Computed values

AlB2-type yttrium diboride, biaxial ε∥ = -0.75%, (10-10) plane by PBEsol => length of lattice vector c 3.792 Å, density 5.236 g cm⁻³, mean nearest-neighbour distance 2.143 Å, shortest B–X distance (X in the first shell) 1.878 Å, distance from boron to the furthest atom in its first coordination sphere 1.902 Å, out-of-plane strain normal to (10-10) 0.275 %; vs observed: unstrained YB2 (AlB2 type, P6/mmm): density 5.05 g/cm³ (calculated from lattice parameters); unstrained YB2 (C32, P6/mmm): c = 3.842 Å
InGa2AlP4 (P-4m2) by GW (G0W0 from PBE) => computed band gap 2.02 eV
cubic ReO3 (Pm-3m), at 10 GPa by MACE-MPA-0 (machine-learned potential) (remark: without LO-TO splitting) => ω_max(Γ) 788 1/cm
AgCd (Pm-3m), +1.2% uniaxial strain along [111] by PBEsol => basal-plane resistivity scaling figure of merit (ρ0λ) 9.064 10⁻¹⁶ Ω m², product of resistivity and electron mean free path along the c direction 8.622 10⁻¹⁶ Ω m², strain energy 0.980 meV per atom, axial stress under uniaxial loading (tensile positive) 1.245 GPa
ZrO2 (zirconia) (P42/nmc, #137), +3% (001) biaxial strain, out-of-plane dimension fixed by HSE06@PBE => computed min. direct gap 5.663 eV; vs observed: ZrO2 (tetragonal, P42/nmc): smallest direct gap 5.87 eV (film, nanostructure, 5 nm layers in Al2O3 nanolaminate, Al2O3 absorption subtracted, optical transmission and reflection)
C15 LaNi2 (Fd-3m) by PBEsol => total EPC strength λ 0.327, electron mean free path at room temperature 5.083 nm
TaMo2N3 (P-62m, #189) by r2SCAN (remark: without LO-TO splitting) => ω_max(Γ) 602 1/cm
hexagonal lanthanum oxysulfide, +2.4% (0001) biaxial strain, out-of-plane dimension fixed by LDA (remark: doubtful) => electron effective mass 0.99 m0